Simulation summary

HfO2 (space group #29), substitutional Lu impurity at the Hf site, total spin moment of 1 μB in the 0 charge state and 0 μB in the -1 charge state
functional: DD-r²SCAN
remark: the same atoms are lower as another defect; from an extrapolated curve; such barriers missed their lab check, and real ones can be far lower
classical barrier for hole capture at charge state -1 (configuration-coordinate diagram): 0.00 eV
non-radiative hole-capture barrier by Marcus theory, starting from charge state -1: 0.01 eV

beta-Si3N4 (space group P63/m), Sb on N's site, on the N site with 3 Si neighbours at a mean 1.74 Å, net spin 1 μB at charge -1 and 0 μB at charge -2, in a metastable form at charge -2
functional: HISS
remark: it has rearranged away from the named sites; one charge is never the lowest (negative U); from an extrapolated curve; such barriers missed their lab check, and real ones can be far lower
classical barrier for hole capture at charge state -2 (configuration-coordinate diagram): 2.36 eV

corundum (Al2O3), substitutional P impurity at the O site, total spin moment of 1 μB in the 0 charge state and 0 μB in the -1 charge state
functional: DD-r²SCAN
remark: such barriers missed their lab check, and real ones can be far lower
classical thermal barrier for electron capture from the 1D configuration-coordinate model, starting charge state 0: 2.33 eV
Marcus barrier for conduction-band electron capture by the 0 charge state: 2.34 eV

GaInO4Zn (space group #10), O vacancy neighboring a substitutional Hf impurity at the In site, ordered cation arrangement, In site coordinated by 6 O (mean bond 2.19 Å), O site coordinated by 1 Ga + 3 In (mean bond 2.15 Å), magnetization 0 μB in the +3 charge state and 1 μB in the +2 charge state
functional: r2SCAN meta-GGA
remark: one charge is never the lowest (negative U); the pair isn't bound at some charges; from an extrapolated curve; such barriers missed their lab check, and real ones can be far lower
classical thermal barrier for electron capture from the 1D configuration-coordinate model, starting charge state +3: 0.14 eV
Marcus barrier for conduction-band electron capture by the +3 charge state: 0.16 eV
non-radiative hole-capture barrier by Marcus theory, starting from charge state +2: 0.19 eV

alpha-quartz O2Si, substitutional C impurity at the Si site, total spin moment of 1 μB in the +1 charge state and 0 μB in the 0 charge state
functional: HSE06 hybrid DFT
remark: one vibration describes it poorly; from an extrapolated curve; such barriers missed their lab check, and real ones can be far lower
classical barrier for hole capture at charge state 0 (configuration-coordinate diagram): 0.51 eV
non-radiative hole-capture barrier by Marcus theory, starting from charge state 0: 0.29 eV

GaN, substitutional Mn impurity at the Ga site, total spin moment of 4 μB in the 0 charge state and 5 μB in the -1 charge state
functional: HISS
remark: such barriers missed their lab check, and real ones can be far lower
classical thermal barrier for electron capture from the 1D configuration-coordinate model, starting charge state 0: 0.72 eV
Marcus barrier for conduction-band electron capture by the 0 charge state: 0.86 eV
classical barrier for hole capture at charge state -1 (configuration-coordinate diagram): 0.53 eV
non-radiative hole-capture barrier by Marcus theory, starting from charge state -1: 0.28 eV

monoclinic O2Zr, substitutional S impurity at the O site, O site with Zr coordination number 3 and average bond distance 2.09 Å, supercell moment 1 μB for charge +5, 0 μB for charge +4, metastable atomic arrangement for charge +4
functional: HISS
remark: it has rearranged away from the named sites; one charge is never the lowest (negative U); an unsure charge correction; the host also self-traps holes; such barriers missed their lab check, and real ones can be far lower
classical barrier for hole capture at charge state +4 (configuration-coordinate diagram): 0.02 eV
non-radiative hole-capture barrier by Marcus theory, starting from charge state +4: 0.02 eV

zinc-blende Si0.5Ge0.5, F interstitial neighboring a Si vacancy, ordered alloy, total magnetic moment 2 μB for q = -1 and 1 μB for q = -2
functional: DD-r²SCAN
remark: the same atoms are lower as another defect; the spin is unsure; such barriers missed their lab check, and real ones can be far lower
classical thermal barrier for electron capture from the 1D configuration-coordinate model, starting charge state -1: 0.01 eV
Marcus barrier for conduction-band electron capture by the -1 charge state: 0.01 eV
non-radiative hole-capture barrier by Marcus theory, starting from charge state -2: 1.26 eV